BAs (F-43m) at 3.12% Zn occupancy of the B site (1.1×10²¹ Zn atoms per cm³), non-SOC calculation, ordered array of neutral impurities, host at its undoped r2SCAN lattice constants; LAK on r2SCAN geometries (remark: the same calculation in HSE06 missed its lab check); hole optical effective mass 0.378 m_0; ħω_p 2.04 eV
O/Ru(0001) at a coverage of 1.3 atoms/nm², recoil ejection of O from the surface, outermost surface O, 3-fold coordinated to Ru, one run after a 6.549 eV kick straight out along the normal, lateral cell area 0.76 nm², 0 K; r2SCAN molecular dynamics; local magnetic moment in the atomic spheres of the O at 6.28 fs 0.00 Bohr magnetons; local magnetic moment in the atomic spheres of the O at 14.01 fs 0.00 Bohr magnetons; local magnetic moment in the atomic spheres of the O at 25.23 fs 1.12 Bohr magnetons; local magnetic moment in the atomic spheres of the O at 38.55 fs 1.29 Bohr magnetons; local magnetic moment in the atomic spheres of the O at 59.55 fs 1.41 Bohr magnetons
amorphous Ga-Zn mixed oxide with a molar Ga-to-Zn ratio of 2:1, Ga atom (bonded to 4 O; to 5 O without the defect; 2.46 Å from the defect) at an O vacancy (charge +2; the missing O was bonded to 3 Ga; nearest metals Ga at 1.7 Å, Ga at 1.9 Å, Ga at 2.5 Å, Ga at 3.3 Å and Zn at 3.3 Å); r²SCAN (remark: such values missed their lab check; a learned potential made the glass; includes a lasting rearrangement of the glass); C_Q(⁷¹Ga) 34.0 MHz; asymmetry parameter η of the electric field gradient tensor 0.13
Rh(acac)3* + O* → Rh(CH3C(O)CHC(CH2)O)(acac)2* + OH* on Rh(100), acac: acetylacetonate; harmonic transition-state theory on RPBE//rev-vdW-DF2; log10 of the forward reaction rate per site in s⁻¹ at unit coverages and 200 °C 5.5; log10 of the forward reaction rate per site in s⁻¹ at unit coverages and 300 °C 6.8; log10 of the forward reaction rate per site in s⁻¹ at unit coverages and 400 °C 7.6; log₁₀(k_−1/s⁻¹), reverse step, per site with θ = 1 for each reacting adsorbate, T = 300 °C 1.6
monoclinic zirconium(IV) oxide (P21/c), Ti at the Zr position, net magnetization 0 μB (q = 0), 1 μB (q = -1); r²SCAN (remark: from an extrapolated curve; such values missed their lab check); E_rel (q = -1, from the q = 0 geometry) 0.82 eV; Huang–Rhys factor in charge state -1, starting from the geometry of charge state 0 14
gas-phase formation of CrH(O)2Cl and SiCl(CH3)3 from CrO2Cl2 and SiH(CH3)3 via ligand exchange; transition-state theory with Eckart tunneling on ωB97M-V//ωB97X-D3(BJ) (remark: not checked against measurements); log10 of the ratio of reaction rate to collision rate at 100 °C in the high-pressure limit -15.1; log10 of the ratio of reaction rate to collision rate at 200 °C in the high-pressure limit -13.1; log10 of the ratio of reaction rate to collision rate at 300 °C in the high-pressure limit -11.8; log10 of the ratio of reaction rate to collision rate at 400 °C in the high-pressure limit -10.9
monoclinic HfO2 (P21/c), Os on Hf's site, charge +2, spin 1, about C1 symmetry, nucleus: Os with 7 O at 1.88 to 2.09 Å, part of the defect and with the most spin; r2SCAN on HSE06 geometries (remark: transition-metal guests' couplings missed their lab check; the orbital term is left out, and may be large; the isotropic part lacks core polarization; in a test radical the isotropic part was over 25% off the all-electron value); ¹⁸⁹Os hyperfine anisotropy (A∥ − A_iso)/2 20.8 MHz
NiAl (Pm-3m), randomly placed P atoms on Al sites, 11.8 per 100 lattice sites, or 24% of the Al sites; r2SCAN on PBEsol geometries (remark: many defects may have changed form on relaxing; not fully relaxed); N(EF) 0.31 states/(eV atom)